Calculated properties

[PBEsol, with HSE06's band energies] tetragonal Be4Te3S (I-42m), carriers: holes: μ_p along the axis of maximum hole mobility, from full matrix elements = 300 cm²/(V s), μ_h ⊥ c (tetragonal, trigonal or hexagonal) = 300 cm²/(V s), μ_p ∥ c (uniaxial crystal) = 290 cm²/(V s), hole mobility weighted by the density-of-states effective mass to the power 3/2 = 140 cm²/(V s), hole transport relaxation time τ_h = 91 fs, magnitude of the thermoelectric power α for hole doping of 10¹⁸ cm⁻³ within that model = 400 μV/K
[r2SCAN] orthorhombic YRe2AlC(112) slab (Cmcm): specific surface energy = 1.90 J/m^2
[r²SCAN+rVV10] cubic K2Cu4Si3Te9 (Im-3): mass density = 4.58 g/cm3, energy above the convex hull of competing phases = 71 meV/atom, crystal binding energy relative to isolated atoms = 3.34 eV/atom
[PBEsol] rhombohedral GaCr12N6 (R-3): shear modulus = 120 GPa, Young's modulus of elasticity = 313 GPa